Computed values

Crystal & Space group & Case & Method & Remark & Result \\
\hline
hydroxylated α-cristobalite SiO₂(101) (single silanols, 4.9 OH/nm²) & - & band of the bend of OH bonded to Si (mixed with the umbrella of CH3 bonded to Si; the higher in wavenumber of 2 such; one mode per cell) at the reacting site after the step O-H* + SiMe2(NMe2)2 → O-SiMe2(NMe2)* + HNMe2, 1.6 nm² per periodic cell & r²SCAN+rVV10 & not checked against measurements; the product may have lower forms & IR intensity per cell from the dynamic dipole normal to the surface 54 km/mol \\
HfZrO₄ (HZO) & Pc & lanthanum–hydrogen defect pair (La_Zr–Hᵢ), polar orthorhombic phase, Hf and Zr in alternate (001) planes, charge +1, spin 1/2, about C1 symmetry, nucleus: Zr with 7 O at 2.02 to 2.27 Å, 2.12 Å from the atom with the most spin & PBEsol on HSE06 geometries & a lower, rearranged state exists & quadrupole interaction constant eQV_zz/h for zirconium-91 37.5 MHz; atomic spin population (Voronoi partitioning) -0.009 electrons \\
excess chlorine atom in a-Ta₇₅Si₂₅ & - & in one cell, at the highest saddle of the easiest endless path, with nearby atoms Si 2.34, Ta 2.37, Ta 2.38, Ta 2.40, Ta 2.80 Å away & r2SCAN meta-GGA & a learned potential made the glass; no mode is imaginary here, as the unstable one also moves the host & vibrational frequency ν_min of Cl (lowest of 3 modes, fixed host) 138 cm⁻¹; second-highest of the three vibrational frequencies of Cl in the frozen host 295 cm⁻¹; frequency of the highest of three localized Cl vibrations with the host held fixed 336 cm⁻¹ \\
β-Si3N4(0001) with 6.0 NH2 and 6.0 NH per nm² & - & reaction N-H* + N-Si(SiCl3)Cl2* → (N)2Si(SiCl3)Cl* + HCl (later ligand exchange; following N-H* + Si2Cl6 → N-Si(SiCl3)Cl2* + HCl; the grafted Si is bonded to one NH of the surface; SiCl3 = trichlorosilyl), 1.50 nm² cell & HSE06-D3(BJ)//r²SCAN+rVV10 & r2SCAN+rVV10 missed its lab check on barriers; may be largely strain; other bonds change too; the path ends above the lowest product, and the step's own rise may be far lower; the saddle may be that of another motion & energetic span δE, max(E_j − E_i) with state j after state i, desorption included 1.88 eV \\
LiF (100) & - & ligand transfer F* + ZrCl4 → Cl* + ZrFCl3, which hands Cl to a top Li atom (originally bonded to 5 F), 1.18 nm² slab cell & ωB97M-V//r²SCAN+rVV10 & r2SCAN+rVV10 missed its lab check on barriers; no saddle was found & barrier height measured from the adsorbed state 1.04 eV \\
AlN(10-10), with one NH2 on each top Al and one H on each top N & - & reaction N-AlEt2* + NH2 → N-AlEt(CH2CH2)* + NH3 (hydrogen abstraction by a radical; following N-H* + AlEt3 → N-AlEt2* + C2H6; the grafted Al is bonded to one N and one NH2 of the surface), 0.93 nm² cell & RPBE//r²SCAN+rVV10 & not checked against measurements & reaction energy with reactants and products at infinite separation -0.68 eV; reaction energy ΔE_r before product desorption, referenced to the separated reactants -0.70 eV; ΔE for desorption of the volatile product 0.02 eV \\
bare Ag(111) surface & - & ordered monolayer of the alkyne C14H26 (R-C≡CH → RCC* + ½ H2, R = dodecyl), molecular coverage 3.97 nm⁻², 2 per periodic cell & r²SCAN+rVV10 on rev-vdW-DF2 geometries & this kind of calculation missed its lab check; such changes were mostly too negative & Φ_coated − Φ_uncoated -1.35 eV \\
Rh incorporated at one Si lattice site lying 4.2 Å under the mixed Ru/Si termination of CsCl-type RuSi(110) & - & - & rev-vdW-DF2 & this method missed its lab check on pure metals & substitutional energy of Rh at the Si site (μ_Rh and μ_Si from the pure solids) 2.16 eV \\
GeSe with an amorphous structure & - & reaction Ge-Ge + H2 → Ge-H + H-Ge of one molecule with one Ge-Ge bond, at one 2.65 Å bond selected for low transition-state energy, attacked Ge coordinated by 2 Se and 2 Ge, leaving Ge by 2 Se and 2 Ge, its other bonds at 92°, 114° and 116° to the breaking bond & transition-state theory on r²SCAN+rVV10 & not checked against measurements; a learned potential made the glass; may be several orders of magnitude too high; no tunnelling or back reaction & log₁₀ k (k in s⁻¹, from the reactant complex, 25 °C) -3.6; log10 of the reaction rate per bond in s⁻¹ at 25 °C, in equilibrium with the gas at 1 bar -13.9 \\
capacitor at V = 0 (film: wurtzite Al₀.₆₇Sc₀.₃₃N (0001), both electrodes: TiN (111) with Ti termination) & - & 8 cation planes thick, ordered alloy with zigzag chains of the rarer cation, rock-salt TiN strained to fit the film, abrupt single-domain model, polarized from bottom to top, with one added N atom in the layer of cation plane 7 from the bottom, one per 55 Å², neutral cell & r²SCAN+rVV10 & not checked against measurements; the electrode is strained by up to 5.6%; the defect may be spread over several sites & E_f of the added N vs. N₂ at 0 K (uncorrected) 2.33 eV; number of electrons donated by the defect to the bottom electrode's own atoms (Bader analysis) 0.13; defect-induced Bader electron gain of the top electrode's own atoms -1.12; Bader charge of the added N -1.29 e \\
TaAs (tantalum arsenide) & I4₁md & isolated 0.59 nm thick (001) slab, 4 atomic layers thick, inequivalent surfaces, Ta-terminated top covered by an ordered nitrogen overlayer at 8.4 atoms nm⁻², T = 300 K, current ∥ the more conductive in-plane ⟨100⟩ axis & r2SCAN meta-GGA & not checked against measurements; for the clean film: magnetic here, unlike the bulk, perhaps spuriously & ballistic conductance normalized to the clean-film value in the same crystallographic direction 1.93 \\
SiH₂CH₃(ads) → CH₃(ads) + SiH₂(ads) on Mo/Si-terminated t-MoSi₂(110) & - & - & RPBE//rev-vdW-DF2 & not checked against measurements & energy of reaction with all species adsorbed separately 0.42 eV \\
clean Mo(110) surface & - & band of the W-F stretch of F bonded to Mo and W (2 modes per cell) at the reacting site before the step WF5* → WF4* + F* (earlier: WF6 dissociates at its bond to F), 1.1 nm² per periodic cell & DFT (PBEsol) & - & average interatomic distance in the bonds that stretch 1.981 Å \\
sinoite (disilicon dinitride oxide) & - & boron–boron defect pair (B_Si–B_Si), most stable geometry for each charge state & HSE06 hybrid DFT & the supercell may bias an open shell's anisotropy; not checked against measurements & strain derivative of the defect formation energy, dE_f/dε, for biaxial tension in the (001) plane, q = -1, E_F at the VBM 273 meV/%; first derivative of the defect formation energy with respect to tensile strain, [100] uniaxial stress, q = -1, Fermi level pinned at the top of the valence band 95 meV/% \\
cubic BN (F-43m) doped with Be on 1.56% of the B sites (1.3×10²¹ cm⁻³) & - & non-SOC calculation, ordered array of neutral impurities, host at its undoped r2SCAN lattice constants & TASK on r²SCAN geometries & not checked against measurements & rigid-band Fermi energy measured downward from the valence band edge of the dopant-free host at matched hole density 0.207 eV; N(E_F) of the undoped host with rigid bands at the same hole concentration 9.6e+21 per eV per cm³ \\
amorphous In-Ga-Zn oxide (In:Ga:Zn = 2:1:2) & - & O atom (bonded to 1 In, 2 Ga and 1 Zn; 2.97 Å from the defect) at an O vacancy holding two H (charge 0; as two H on metals; the missing O was bonded to 1 In, 1 Ga and 1 Zn; nearest metals Ga at 1.7 Å, Zn at 2.1 Å, In at 2.2 Å, Zn at 3.4 Å and Ga at 3.5 Å) & HSE06 on r²SCAN geometries & such values missed their lab check; a learned potential made the glass & ¹⁷O QCC (C_Q) -2.50 MHz \\
reaction SiCl4* → SiCl3* + Cl* on Si-terminated CoSi2(111) precovered with 2.7 Me-amd per nm² & - & 1.49 nm² cell, Me-amd: N,N'-dimethylacetamidinate & harmonic transition-state theory on optB88-vdW//rev-vdW-DF2 & the same calculation in rev-vdW-DF2 missed its lab check on clean surfaces' barriers; the layer has a lower arrangement that the search missed; the barrier may be too low, as DFT didn't follow the whole path; may be too fast, as any rise to the separated fragments isn't counted & log10 of the rate constant of the forward reaction in s⁻¹ at 200 °C 5.8; log10 of the rate constant of the forward reaction in s⁻¹ at 300 °C 7.2; log10 of the rate constant of the forward reaction in s⁻¹ at 400 °C 8.2; log10 of the probability of reaction per impinging gas molecule at 300 °C, provided the layer does not block it -0.1 \\
4H-silicon carbide & - & boron–sulfur defect pair (B_C–S_C), 4H polytype, charge 0, spin 1/2, on the hexagonal site of C and the quasi-cubic site of C, about C1 symmetry, nucleus: S with 4 Si at 2.16 to 2.28 Å, part of the defect, 2.28 Å from the atom with the most spin & PBEsol on HSE06 geometries & probably depends on the cell's size; the isotropic part lacks core polarization & A_iso(³³S) 51.6 MHz; uniaxial hyperfine constant (A∥ − a)/2 of sulfur-33 1.51 MHz \\
alpha-Al2O3 & R-3c & Os on Al's site, in its lowest form at each charge & HSE06 hybrid DFT & the supercell may bias an open shell's anisotropy; not checked against measurements & strain derivative of the defect formation energy, dE_f/dε, for biaxial tension in the (001) plane, q = +1, E_F at the VBM -98 meV/%; rate of change of the formation energy with uniaxial-stress tensile strain along [100], q = +1, Fermi energy at the valence band edge, lowest value over orientations -43 meV/%; formation energy change per unit tensile strain under [100] uniaxial stress, highest value over orientations, q = +1, E_F at the valence band maximum -18 meV/% \\
hydroxyl-covered monoclinic ZrO₂(1̄11) with a bridging OH density of 4.5 × 10¹⁴ cm⁻² & - & O atom (bonded to C, and to Zr of the surface) of intact adsorbed EtCOOH, coverage = 0.75/nm2 & r²SCAN ΔSCF on r²SCAN+rVV10 geometries & not checked against measurements; at best metastable, as a reacted form is lower; a bond of the surface opens & gas-phase-referenced O 1s CLS (EtCOOH, O bonded to C) -1.29 eV; initial-state part of the O 1s shift (relative to O bonded to C in gaseous EtCOOH) 0.35 eV; final-state (screening) part of the O 1s shift (relative to O bonded to C in gaseous EtCOOH) -1.64 eV \\
(111) surface of aluminum, initially bare, with 4.8 chlorine atoms added per square nanometer & - & recoil ejection of AlCl from the surface, kick along the outward normal to the group fragment of 1 Al and 1 Cl as a whole with ligands that it shared with its neighbours, which has 9 Al-Al and 1 Cl-Al bonds to the surface and whose Al lies 5.60 Å below the highest atom, 0.83 nm² cell at 0 K, one trajectory after a recoil of 5.005 eV, the departing fragment being the kicked atoms with any ligands that hung on them, less any that have broken away & r²SCAN molecular dynamics & - & rise of the departing fragment at 14.52 fs 0.56 Å; rise of the departing fragment at 29.34 fs 1.07 Å; rise of the departing fragment at 45.73 fs 1.54 Å; rise of the departing fragment at 70.41 fs 2.03 Å; rise of the departing fragment at 107.65 fs 2.52 Å; rise of the departing fragment at 205.04 fs 3.02 Å \\
TiTaN2 & I41/amd & H trapped at a vacancy of Ta & r²SCAN+rVV10 on rescaled r²SCAN geometries & not checked against measurements; the real crystal is probably full of vacancies, unlike this ideal one; the lone vacancy reconstructs, with one Ti atom moved from its own site to a site of Ta & log10 of the vacancy concentration per host atom required to trap 50% of the H at 100 °C -13.5; log10 of the vacancy concentration per host atom required to trap 50% of the H at 400 °C -7.7; log10 of the vacancy concentration per host atom required to trap 50% of the H at 800 °C -5.0 \\
O-vacancy–H complex near the interface of SiO₂ on the basal polar faces of 4H-SiC & - & a-SiO₂, 3.1 Å from interface 1 with the Si-terminated (0001) face of 4H-SiC & HISS & one site in one model; one charge is only metastable; the passivant doesn't stay bonded at the defect; the same calculation in HSE06 missed its lab check & ε(+2/+1) − E_VBM, 4H-SiC -0.80 eV \\
HfN (hafnium nitride) & Fm3̄m & Be solute, chemical potentials bounded by the elemental phases or spontaneous vacancy formation, competing compounds not considered & PBEsol on r²SCAN geometries & the same calculation in r2SCAN missed its lab check & equilibrium activation energy for diffusion by the Hf vacancy mechanism, relative to its most stable site (Hf-rich limit) 6.14 eV; equilibrium activation energy for diffusion by the N vacancy mechanism, relative to its most stable site (Hf-rich limit) 3.77 eV; equilibrium activation energy for diffusion by the Hf vacancy mechanism, relative to its most stable site (N-rich limit) 3.26 eV; equilibrium activation energy for diffusion by the N vacancy mechanism, relative to its most stable site (N-rich limit) 8.47 eV \\